Calculated properties

| Formula | Space group | System | Theory | Result |
|---|---|---|---|---|
| hexagonal Zr | P63/mmc | nickel interstitial migration | DFT-r2SCAN | m_Ni, lowest-energy state 0.0 μ_B; ground-state relaxation volume 13.6 Å3; nearest nickel-zirconium separation in the lowest-energy state 2.39 angstrom |
| tetragonal Ti2N | P42/mnm | nickel-on-nitrogen substitution | DFT-r2SCAN | local magnetic moment on Ni 0.0 μ_B; Ω_rel 13.8 Å3; minimum Ni-Ti distance 2.15 angstrom |